SbGa3P2As2 (Cm) by r2SCAN+D3(BJ) -> mean density of states in a window of roughly ±0.2 eV centred on E$_F$ 0.046 states/eV per atom
ZnBi$_2$Te (R3m), at the lattice parameters of ZnSb$_2$Te by BEEF-vdW -> polycrystalline shear modulus in the Voigt-Reuss-Hill approximation 13.50 GPa, Hill-averaged Young's modulus 36.05 GPa, elastic stiffness c11 64.96 GPa, elastic stiffness c12 31.43 GPa, elastic stiffness c13 23.42 GPa, elastic stiffness c33 47.58 GPa
BaSrRhH5 (Imm2), +2.4% uniaxial strain along [100] by PBEsol -> calculated E$_{gap}$ 0.43 eV
gamma-Nb4N3 (I4/mmm), +1.5% uniaxial strain along [110] by PET-OMat-S (machine-learned potential) -> average volume per atom 12.3 Å³ per atom
In$_3$S$_4$ (P-43m) by HSE06 -> calculated E$_{gap}$ 0.00 eV
YPd2Sn2 (I4/mmm) by r2SCAN+SOC -> mean density of states in a window of roughly ±0.2 eV centred on E$_F$ 0.487 states/eV per atom
CuCoC$_4$N$_4$Se$_4$ (I-4) by HISS (remark: doubtful) -> calculated E$_{gap}$ 0.63 eV
WReSeTe3 (P3m1) by rev-vdW-DF2 -> ΔE$_f$ -0.01 eV/atom